| Compound | System | Theory | Remark | Result |
|---|---|---|---|---|
| interstitial H in a TiN(001)/m-HfO2(010)/TiN(001) stack with an excess of 3.7 O per nm² | 5.6 Å from the electrode's outer plane at interface 1, in the monoclinic HfO2, 9.4×10¹³ per cm² | LAK | one site in one model; the charge is unsure | charge state adopted at the electrode's Fermi energy 1 e |
| H_O in the a-HfO2/a-SiO2 stack between TiN(001) contacts with 1.7 excess O per nm² | 10.9 Å from the electrode's outer plane at interface 1 (with the amorphous HfO2) and 1.3 Å from the boundary between the oxides, in the amorphous HfO2, at a site bonded to 3 Hf, 8.6×10¹³ per cm² | r2SCAN meta-GGA | one site in one model; another charge is nearly as low | charge state adopted at the electrode's Fermi energy 0.00 e; Bader electrons gained by the electrode from the defect 0.02; Bader partial charge of H -0.67 e; shortest bond length of the H atom, to Hf 2.070 Å |